According to HISS, near-interfacial V_O in model 2 of an amorphous SiO2/InGaZnO4 bilayer, both layers amorphous (a-InGaZnO4 side of interface 2, d = 2.1 Å) (remark: one site in one model; a metastable level in HSE06; the glass itself may hold the carrier; the same calculation in HSE06 missed its lab check) has a (+1/0) charge transition level above the VBM of amorphous InGaZnO4 of 3.11 eV. According to r2SCAN+rVV10, the reaction CH3* → CH3(g) (desorption of a radical) at a surface Ga atom on otherwise H-covered GaN(0001) (H on three top atoms in four, a neighbouring Ga bears H, 1.05 nm² cell) (remark: not checked against measurements) has an energy of desorption of 3.28 eV. According to PBEsol + defect scattering theory, Zr2Si [I4/mcm] (remark: not checked against measurements; this defect holds the excess only below a site fraction of about 2e-09 at 400 °C) has an off-stoichiometry residual resistivity coefficient per at.% Zr excess, for Zr-rich material with V_Si vacancies at low defect concentration of 20.0 micro-ohm cm. At the r2SCAN+rVV10//rev-vdW-DF2 level, the loss of one F atom from adsorbed CF2 to the Ir(211) surface, leaving CF* and F* (remark: not checked against measurements) shows a reaction energy with each species adsorbed separately of -0.72 eV.